Calculated properties

crystal  symmetry  case  functional  remark  result
gaseous tris(tert-butoxy)(hydroxy)silane (Si(OH)(OtBu)3)  -  C atom (bonded to O and 3 C; one of 3 alike), isolated molecule  r²SCAN+rVV10  -  bond length d(C-O) 1.44 Å; length of the C–C bond 1.52 Å
W(110) (clean surface)  -  C atom (in CO; bonded to O, and to 4 W of the surface) of reacted CO2 (split into CO (on W) and O (on W)), coverage = 0.88/nm2  r²SCAN+rVV10  other products may be lower  bond length d(C-O) 1.26 Å; length of the shortest bond from carbon to surface tungsten 1.99 Å; maximum C–W bond distance to the substrate 2.70 Å; vertical offset Δz from the highest non-H atom of the pre-adsorption surface 1.4 Å
monoclinic gallium oxide  -  C_O–Ca_Ga complex, C1-symmetric configuration at the Ga (CN 6) and O (CN 3) positions, charge 0  PBEsol at r²SCAN's lattice  -  d(C–O) at the defect 1.409 Å
Ru(0001) (clean surface)  -  C atom (in C4O4W; bonded to O and W; one of 2 alike) of the adsorbed product of the step W(CO)5* → W(CO)4* + CO* (earlier: W(CO)6 dissociates at its bond to CO), coverage = 0.99/nm2  r²SCAN+rVV10  the product may have lower forms  bond length d(C-O) 1.14 Å; bond length d(C-W) 2.02 Å; vertical offset Δz from the highest non-H atom of the pre-adsorption surface 3.9 Å
clean α-Al2O3(0001)  -  C atom (bonded to O and 2 C; one of 2 alike) of intact adsorbed acetylacetone (enol), coverage = 0.73/nm2  r²SCAN+rVV10  at best metastable, as a reacted form is lower  bond length d(C-O) 1.27 Å; minimum bond distance r_min(C–C) 1.42 Å; largest bond length d(C–C) 1.48 Å; vertical offset Δz from the highest non-H atom of the pre-adsorption surface 2.6 Å
clean (0001) surface of β-Si3N4  -  C atom (bonded to O and 2 C) of intact adsorbed acetylacetone (enol), coverage = 0.67/nm2  r²SCAN+rVV10  the surface is metastable, as it has a lower form; at best metastable, as a reacted form is lower  bond length d(C-O) 1.28 Å; minimum bond distance r_min(C–C) 1.45 Å; largest bond length d(C–C) 1.48 Å; vertical offset Δz from the highest non-H atom of the pre-adsorption surface 2.0 Å
Cu(111) (clean surface)  -  C atom (in CO; bonded to O, and to 3 Cu of the surface) of reacted W(CO)6 (split into C5O5W (on Cu) and CO (on Cu)), coverage = 1.14/nm2  r²SCAN+rVV10  other products may be lower  bond length d(C-O) 1.16 Å; length of the shortest bond from carbon to surface copper 2.02 Å; maximum C–Cu bond distance to the substrate 2.04 Å; vertical offset Δz from the highest non-H atom of the pre-adsorption surface 1.4 Å
Mo(110)-(2×1) with 0.5 ML of O in threefold hollow sites  -  C atom (bonded to O and 2 C, and to Mo of the surface) of intact adsorbed hexafluoroacetylacetone (enol), coverage = 0.89/nm2  r²SCAN+rVV10  at best metastable, as a reacted form is lower  bond length d(C-O) 1.46 Å; minimum bond distance r_min(C–C) 1.48 Å; largest bond length d(C–C) 1.52 Å; interatomic distance of the C-Mo bond (adsorbate to substrate) 2.38 Å; vertical offset Δz from the highest non-H atom of the pre-adsorption surface 1.2 Å
α-quartz silica  -  C_Si–Na_i complex, C1-symmetric defect with net charge 0  PBEsol at r²SCAN's lattice  -  shortest C–O bond length at the defect 1.324 Å
monoclinic hafnium oxide  P21/c, #14  C_O–In_Hf complex, C1-symmetric defect at the 3-fold O site, q = 0  HSE06 at r²SCAN's lattice  -  d(C–O) at the defect 1.444 Å
Ir(111) slab with a p(2×2) array of O adatoms in threefold fcc positions (¼ monolayer)  -  C atom (bonded to O and Mo, and to O of the surface) of intact adsorbed Mo(CO)6, coverage = 0.98/nm2  r²SCAN+rVV10  partly dissociated, with a bond stretched by over 18%; at best metastable, as a reacted form is lower; a bond of the surface opens  bond length d(C-O) 1.21 Å; bond length d(C-Mo) 2.19 Å; interatomic distance of the C-O bond (adsorbate to substrate) 1.27 Å; vertical offset Δz from the highest non-H atom of the pre-adsorption surface 1.5 Å
bare (110) face of RuAl  -  C atom (in C5MoO5; bonded to O and Mo; one of 2 alike) of reacted Mo(CO)6 (split into C5MoO5 (on Al and Ru) and CO (on Al and Ru)), coverage = 1.00/nm2  r²SCAN+rVV10  other products may be lower  bond length d(C-O) 1.14 Å; bond length d(C-Mo) 2.07 Å; vertical offset Δz from the highest non-H atom of the pre-adsorption surface 3.4 Å
gaseous tetrakis(isocyanato)silane (Si(NCO)4)  -  C atom (bonded to O and N; one of 4 alike), isolated molecule  r²SCAN+rVV10  -  bond length d(C-O) 1.16 Å; bond length d(C-N) 1.20 Å
gaseous (hexafluoroacetylacetonato)(vinyltrimethylsilane)copper (Cu(hfac)(vtms))  -  C atom (bonded to O and 2 C; one of 2 alike), gas phase, single molecule  r²SCAN+rVV10  -  bond length d(C-O) 1.26 Å; minimum bond distance r_min(C–C) 1.40 Å; largest bond length d(C–C) 1.54 Å
bare CoSi2(111) slab whose topmost trilayer is Si–Co–Si  -  C atom (in C5MoO5; bonded to O and Mo; one of 5 alike) of reacted Mo(CO)6 (split into C5MoO5 (on Co and Si) and CO (on Co)), coverage = 0.91/nm2  r²SCAN+rVV10  other products may be lower  bond length d(C-O) 1.15 Å; bond length d(C-Mo) 2.05 Å; vertical offset Δz from the highest non-H atom of the pre-adsorption surface 2.6 Å
clean (-111) face of ZrO2 in the monoclinic phase  -  C atom (bonded to O and 2 C, and to O of the surface) of intact adsorbed acetylacetone (enol), coverage = 0.75/nm2  r²SCAN+rVV10  at best metastable, as a reacted form is lower  bond length d(C-O) 1.47 Å; minimum bond distance r_min(C–C) 1.50 Å; largest bond length d(C–C) 1.51 Å; interatomic distance of the C-O bond (adsorbate to substrate) 1.41 Å; vertical offset Δz from the highest non-H atom of the pre-adsorption surface 1.4 Å
bixbyite In2O3  Ia-3  C on O's site next to W on In's site, charge +3, C1 symmetry  RPBE at r²SCAN's lattice  -  d(C–O) at the defect 1.521 Å
Al(111) (clean surface)  -  C atom (bonded to O, and to Al of the surface) of intact adsorbed CO, coverage = 0.91/nm2  r²SCAN+rVV10  -  bond length d(C-O) 1.14 Å; interatomic distance of the C-Al bond (adsorbate to substrate) 2.01 Å; vertical offset Δz from the highest non-H atom of the pre-adsorption surface 2.1 Å
gaseous tricarbonyl(nitrosyl)cobalt (Co(CO)3(NO))  -  C atom (bonded to O and Co; one of 3 alike), isolated molecule  r²SCAN+rVV10  -  bond length d(C-O) 1.14 Å; bond length d(C-Co) 1.78 Å
bare (100) face of TiN  -  C atom (bonded to O and Ru; one of 2 alike) of intact adsorbed tricarbonyl(1,3-cyclohexadiene)ruthenium, coverage = 0.86/nm2  r²SCAN+rVV10  -  bond length d(C-O) 1.18 Å; bond length d(C-Ru) 1.88 Å; vertical offset Δz from the highest non-H atom of the pre-adsorption surface 2.5 Å
bare amorphous InGaZnO4  -  C atom (bonded to O and Co) of intact adsorbed CoCp(CO)2, coverage 0.86 per nm²  r²SCAN+rVV10  one small patch, and a learned potential made the glass; a bond of the surface opens  bond length d(C-O) 1.15 Å; bond length d(C-Co) 1.72 Å; vertical offset Δz from the highest non-H atom of the pre-adsorption surface 0.2 Å
Si(100)-(2×1), with one NH2 and one H on each dimer, and every NH2 on the same side of the row  -  C atom (in CO; bonded to O, and to N and Si of the surface) of reacted CO (turned into CH2NO (with NH2 from the slab, on Si)), coverage 0.85 per nm²  r²SCAN+rVV10  other products may be lower  bond length d(C-O) 1.23 Å; interatomic distance of the C-N bond (adsorbate to substrate) 1.34 Å; interatomic distance of the C-Si bond (adsorbate to substrate) 1.94 Å; vertical offset Δz from the highest non-H atom of the pre-adsorption surface 0.2 Å
bare NiSi (010) substrate (Pnma axes, b < a, c)  -  C atom (in C3NiO3; bonded to O and Ni; one of 2 alike) of reacted Ni(CO)4 (split into C3NiO3 (on Ni and Si) and CO (on Ni)), coverage = 0.89/nm2  r²SCAN+rVV10  the thin slab distorts; the surface is metastable, as it has a lower form; other products may be lower  bond length d(C-O) 1.14 Å; bond length d(C-Ni) 1.79 Å; vertical offset Δz from the highest non-H atom of the pre-adsorption surface 2.9 Å
bare (110) face of GaAs  -  C atom (bonded to O and 2 C; one of 2 alike) of intact adsorbed acetylacetone (enol), coverage = 0.74/nm2  r²SCAN+rVV10  -  bond length d(C-O) 1.31 Å; minimum bond distance r_min(C–C) 1.38 Å; largest bond length d(C–C) 1.48 Å; vertical offset Δz from the highest non-H atom of the pre-adsorption surface 3.0 Å